vdW-DF-C09 predicts that rhombohedral Ti3S3Se2Te in R3, no. 146 has a mean density of states in a window of roughly ±0.2 eV centred on EF of 0.341 states/eV per atom.

PBEsol+SOC gives tetragonal MgCu2VTe4 in I-42m, no. 121 a mean density of states in a window of roughly ±0.2 eV centred on EF of 0.467 states/eV per atom, a largest atomic spin magnetic moment of 1.403 μ_B and a magnitude of the largest atomic orbital magnetic moment of 0.027 μ_B.

r²SCAN+SOC predicts that tetragonal YPt2NiB in P4/mmm, no. 123 has a mean density of states in a window of roughly ±0.2 eV centred on EF of 0.556 states/eV per atom.

r2SCAN meta-GGA gives VRh3 in Pm-3m (+0.75% uniaxial strain along [111]) a mean density of states in a window of roughly ±0.2 eV centred on EF of 0.557 states/eV per atom, a Fermi-surface average of vF of 5.089 10⁵ m/s, a strain energy of 1.182 meV atom⁻¹ and a stress along the uniaxial loading direction (positive for tension) of 3.716 GPa.

HSE06 hybrid DFT gives hexagonal yttrium dialuminide in P6/mmm, no. 191 ((0001) plane strained biaxially by -1%) a mean density of states in a window of roughly ±0.2 eV centred on EF of 0.335 states/eV per atom, a Fermi-surface average of vF of 7.077 10⁵ m/s and an average in-plane stress (tensile positive) of -2.041 GPa.

SCAN gives cubic PdRhIn2 in Fm-3m, no. 225 a mean density of states in a window of roughly ±0.2 eV centred on EF of 0.503 states/eV per atom and a Fermi-surface average of vF of 6.906 10⁵ m/s.

HSE06 hybrid DFT predicts that Hf2N in R-3m has a mean density of states in a window of roughly ±0.2 eV centred on EF of 0.528 states/eV per atom and a Fermi-surface average of vF of 5.458 10⁵ m/s.

r2SCAN meta-GGA gives CoAuSn2 in P-3m1 a mean density of states in a window of roughly ±0.2 eV centred on EF of 0.526 states/eV per atom, a Fermi-surface average of vF of 6.544 10⁵ m/s, a Drude plasma energy ħω_p averaged over directions of 5.921 eV, an ab-plane unscreened plasma frequency of 6.775 eV, an unscreened plasma frequency along c of 3.654 eV and a directionally averaged resistivity–mean free path product of 10.31 10⁻¹⁶ Ω m².

DFT-LDA predicts that tetragonal HfTiMoCo in P4mm, no. 99 (at the lattice parameters of HfTiMoPt) has a mean density of states in a window of roughly ±0.2 eV centred on EF of 1.019 states/eV per atom, a Fermi-surface average of vF of 2.875 10⁵ m/s and a largest atomic spin magnetic moment of 0.000 μ_B.

SCAN gives tetragonal FeAuNi in I4mm, no. 107 a mean density of states in a window of roughly ±0.2 eV centred on EF of 0.760 states/eV per atom, a Fermi-surface average of vF of 3.592 10⁵ m/s, a spin polarisation of the electronic states near the Fermi level of -69.26 % and a largest atomic spin magnetic moment of 3.134 μ_B.

vdW-DF2 predicts that orthorhombic ZrAu in Cmcm, no. 63 has a mean density of states in a window of roughly ±0.2 eV centred on EF of 1.316 states/eV per atom and a Fermi-surface average of vF of 2.211 10⁵ m/s.

r²SCAN+D3(BJ) predicts that tetragonal La2InGe in P4/mmm, no. 123 has a mean density of states in a window of roughly ±0.2 eV centred on EF of 0.627 states/eV per atom and a Fermi-surface average of vF of 4.093 10⁵ m/s.

DFT-LDA gives Si2Te in Cmcm (at 8 GPa) a mean density of states in a window of roughly ±0.2 eV centred on EF of 0.267 states/eV per atom.

DFT-LDA predicts that tetragonal Hf2Sn in I4/mmm, no. 139 (at the lattice parameters of Ti2Sn) has a mean density of states in a window of roughly ±0.2 eV centred on EF of 0.522 states/eV per atom and a Fermi-surface average of vF of 3.347 10⁵ m/s.

r2SCAN meta-GGA gives trigonal ZnNbF6 in P312, no. 149 (at 15 gigapascals) a mean density of states in a window of roughly ±0.2 eV centred on EF of 1.199 states/eV per atom.

r2SCAN meta-GGA gives trigonal SrLaAu2P2 in P-3m1, no. 164 (-3.6% [11-20] uniaxial strain, lateral dimensions fixed) a mean density of states in a window of roughly ±0.2 eV centred on EF of 0.333 states/eV per atom, a strain energy of 16.79 meV atom⁻¹ and a stress along the uniaxial loading direction (positive for tension) of -6.768 GPa.

r²SCAN+rVV10 predicts that TiCoSi in P4/nmm (at 15 GPa) has a mean density of states in a window of roughly ±0.2 eV centred on EF of 0.696 states/eV per atom.

r2SCAN meta-GGA predicts that trigonal Sn3Ge3Si2 in P3m1, no. 156 has a mean density of states in a window of roughly ±0.2 eV centred on EF of 0.032 states/eV per atom.

HSE06 hybrid DFT gives cubic TaAuCuZn in F-43m, no. 216 (at the lattice parameters of HfAuCuZn) a mean density of states in a window of roughly ±0.2 eV centred on EF of 0.390 states/eV per atom and a Fermi-surface average of vF of 5.424 10⁵ m/s.

TPSS gives tetragonal Pt2CuGa in P4/mmm, no. 123 a mean density of states in a window of roughly ±0.2 eV centred on EF of 0.203 states/eV per atom and a Fermi-surface average of vF of 5.796 10⁵ m/s.

DFT (PBEsol) gives La6LuScO2 in Fm-3m (+1% biaxial strain in the (001) plane) a mean density of states in a window of roughly ±0.2 eV centred on EF of 0.863 states/eV per atom, a strain energy of 1.689 meV atom⁻¹ and an average in-plane stress (tensile positive) of 1.021 GPa.

LDA (VWN) predicts that rhombohedral ZrNiSi4 in R-3m, no. 166 (at the lattice parameters of TiNiSi4) has a mean density of states in a window of roughly ±0.2 eV centred on EF of 0.250 states/eV per atom.

HSE06 hybrid DFT predicts that orthorhombic NbNi3 in Pmmn, no. 59 ((010) plane strained biaxially by +1.6%) has a mean density of states in a window of roughly ±0.2 eV centred on EF of 0.389 states/eV per atom, a strain energy of 7.931 meV atom⁻¹ and an average in-plane stress (tensile positive) of 6.580 GPa.

MS-PBEl predicts that tetragonal TiRh2Al3 in P4/mmm, no. 123 ((001) plane strained biaxially by -0.75%) has a mean density of states in a window of roughly ±0.2 eV centred on EF of 0.404 states/eV per atom, a strain energy of 1.024 meV atom⁻¹ and an average in-plane stress (tensile positive) of -1.520 GPa.

DFT (PBEsol) predicts that cubic ZrNi4Au in F-43m, no. 216 has a mean density of states in a window of roughly ±0.2 eV centred on EF of 0.637 states/eV per atom, a GH of 98.39 GPa, an E_VRH of 255.3 GPa, an elastic constant C11 of 324.9 GPa, an elastic constant C12 of 152.7 GPa and an elastic constant C44 of 107.6 GPa.

r2SCAN meta-GGA predicts that CaRhAl4Si2 in P4/mmm has a mean density of states in a window of roughly ±0.2 eV centred on EF of 0.180 states/eV per atom, a GH of 60.70 GPa, an E_VRH of 151.1 GPa, an elastic constant C11 of 176.4 GPa, an elastic constant C12 of 52.87 GPa and an elastic constant C13 of 61.90 GPa.

WC predicts that B2 VRu has a mean density of states in a window of roughly ±0.2 eV centred on EF of 1.589 states/eV per atom and a Fermi-surface average of vF of 3.069 10⁵ m/s.

SG4 gives tetragonal Nb7Au in P4/mmm, no. 123 (remark: doubtful: the average over energy may be far from the value at the Fermi level itself, and can even change the other way) a mean density of states in a window of roughly ±0.2 eV centred on EF of 0.878 states/eV per atom.

HSE06 hybrid DFT predicts that Ni5Al3 in Cmmm has a mean density of states in a window of roughly ±0.2 eV centred on EF of 0.273 states/eV per atom.

DFT-LDA predicts that orthorhombic Ta2Al3 in Fdd2, no. 43 has a mean density of states in a window of roughly ±0.2 eV centred on EF of 0.583 states/eV per atom.

r2SCAN meta-GGA predicts that trigonal GeSi2C2Sn in P3m1, no. 156 (under +3.6% shear between [1-100] and [11-20]) has a mean density of states in a window of roughly ±0.2 eV centred on EF of 0.122 states/eV per atom, a directionally averaged resistivity–mean free path product of 43.46 10⁻¹⁶ Ω m², a strain energy of 5.034 meV atom⁻¹ and a shear stress of 2.684 GPa.

r²SCAN-L predicts that ScRhCu2 in I4/mmm has a mean density of states in a window of roughly ±0.2 eV centred on EF of 0.330 states/eV per atom and a Fermi-surface average of vF of 4.609 10⁵ m/s.